First-principles data

Calculations on C on Si's site near the interface of nitrided SiO2 on the polar faces of 4H-SiC (3.2 Å into the 4H-SiC from interface 1, the Si face, (0001), of 4H-SiC against nitrided SiO2, at a site bonded to 4 C) with HSE06 (remark: one site in one model; this method missed its lab check) yield a trap energy ET − EV for the +1/0 transition, with EV of 4H-SiC of 0.51 eV, an EC − ε(+1/0) of 4H-SiC of 2.63 eV, an ε(+1/0) − E_VBM, a-SiO2 of 3.03 eV, an EC − Et (+1/0, a-SiO2) of 4.44 eV, a trap energy ET − EV for the 0/-1 transition, with EV of 4H-SiC of 2.74 eV and an EC − ε(0/-1) of 4H-SiC of 0.40 eV.